RPBE ΔSCF on r2SCAN+rVV10 geometries gives a surface Rh atom (bonded to 9 Rh, and to I of the adsorbate; level with the adsorbate-free surface's top heavy atom; one of 7 alike) beside reacted TiI4 (split into I3Ti (on Rh) and I (on Rh)) on bare Rh(111) slab (coverage 1.01 × 10¹⁴ cm⁻²) (remark: its lab check passed, but had no case like this; other products may be lower) a core-level Rh 3d5/2 binding energy (from the Fermi level, calibrated to one measured line) of 306.87 eV and a core-level Rh 3d5/2 binding-energy shift (relative to the substrate's own line) of -0.35 eV.